{"formula": "Ba2Mg3Si4", "sg": "C2/m, monoclinic", "case": "substitutional Al impurity at the Mg site (Al_Mg) (site 2 of 3), 8.33% Al", "xc": "DFT-PBEsol", "average DOS within approximately ±0.4 eV of the Fermi level [states/eV per atom]": 0.311}
{"formula": "Fe5Co7", "sg": "P3m1", "case": "Mn substituting for Co (site 7 of 7), 4.76% Mn", "xc": "BEEF-vdW", "average DOS within approximately ±0.4 eV of the Fermi level [states/eV per atom]": 1.208, "spin polarisation in the vicinity of the Fermi level [%]": -55.29, "net spin magnetisation per cell [μB]": 74, "maximum spin magnetic moment on a single atom [μB]": 3.101}
{"formula": "Al2La3", "sg": "P4/mbm, tetragonal", "case": "substitutional Ga impurity at the Al site (Ga_Al), 25% Ga", "xc": "rMS-RPBEl", "average DOS within approximately ±0.4 eV of the Fermi level [states/eV per atom]": 1.180}
{"formula": "AlCuIrMg", "sg": "F-43m, cubic", "case": "neutral vacant Al site (Va_Al), 32-atom cell", "xc": "DFT-PBEsol", "remark": "doubtful", "average DOS within approximately ±0.4 eV of the Fermi level [states/eV per atom]": 0.320}
{"formula": "NbS6Sn2", "sg": "R-3, rhombohedral", "xc": "rVV10", "average DOS within approximately ±0.4 eV of the Fermi level [states/eV per atom]": 0.322}
{"formula": "RhBi2", "sg": "P-1", "case": "neutral O interstitial, 24-atom cell", "xc": "DFT-HSE06", "average DOS within approximately ±0.4 eV of the Fermi level [states/eV per atom]": 0.301}
{"formula": "As3Ba2Ta", "sg": "Cmcm, orthorhombic", "xc": "DFT-HSE06", "average DOS within approximately ±0.4 eV of the Fermi level [states/eV per atom]": 0.209}
{"formula": "CFeHfRu2", "sg": "P2/m, monoclinic", "case": "substitutional Zr impurity at the Hf site (Zr_Hf), 1 in 6", "xc": "MVS", "average DOS within approximately ±0.4 eV of the Fermi level [states/eV per atom]": 0.511}